Task: estimate the r2SCAN+rVV10 result for Sb substituting for Ta (site 1 of 2) in trigonal Ta₂WMoS₈ in P3m1 (site fraction 1/6).
Answer: density of states within about 0.4 eV of the Fermi energy 0.289 states/eV per atom

Task: estimate the r2SCAN meta-GGA result for cubic MgMnAu₂(110) in Fm-3m (6.8 Å thin film) (remark: doubtful).
Answer: spin polarisation of the electronic states near the Fermi level -37.13 %

Task: estimate the AM05 result for ilmenite-type CuVO3 in R-3 (remark: doubtful).
Answer: hole effective mass (harmonic mean over directions) 2.242 m_0

Q: What does DFT-LDA give for the (010) surface of Y2ScAlO6 in P21/c (11.1 Å film)?
A: The ionization energy is 6.40 eV.

Task: estimate the r2SCAN+rVV10 result for a sheet of triclinic NiV₂F₁₂ in P-1 (2L).
Answer: avg. NN distance rNN 1.791 Å, thickness d from the bottommost to the topmost atom 15.01 Å and mean spacing of neighbouring layers 8.045 Å

Q: What does MS-B86bl give for the neutral F self-interstitial in triclinic Ag₃SbF₁₂ in P-1 (32-atom supercell) (remark: doubtful: a missing or small moment may come from starting with too little spin, or none)?
A: The total magnetization of the cell is 0.004 μB and the largest atomic spin magnetic moment is 0.005 μB.

Q: What does r2SCAN meta-GGA give for a neutral vacancy on the Sb sublattice (site 4 of 4) in triclinic InGa₆Sb₇ in P1 (28-atom supercell)?
A: The mean radial shift ⟨Δr⟩ of the defect's first neighbours (negative if inward) is -0.314 Å and the maximum host-atom displacement Δr_max is 1.177 Å.

Task: estimate the mBEEF result for a neutral La-on-Pt antisite (site 1 of 3) in La2Pt4GeSi3 in P-4m2 (30-atom cell, from the pure elements) (remark: doubtful: it includes the strain energy of another functional's geometry).
Answer: E_f 2.32 eV

Q: What does GGA-PBEsol give for trigonal YScCu₂O₄ in P-3m1?
A: The lowest optical phonon frequency at Γ (imaginary shown as negative) is 42.48 1/cm.

Q: What does MACE-MPA-0 (machine-learned potential) give for cubic Lu₈CNO₆ in Fm-3m?
A: The bulk modulus B is 153 GPa.

Task: estimate the r2SCAN meta-GGA result for rhombohedral RbPt₂Se₃ in R-3m.
Answer: ΔEf -0.77 eV per atom

Q: What does r2SCAN+D3(BJ)-ATM give for tetragonal Zr₂RuZn in P4/mmm?
A: The ΔEf is -0.49 eV per atom.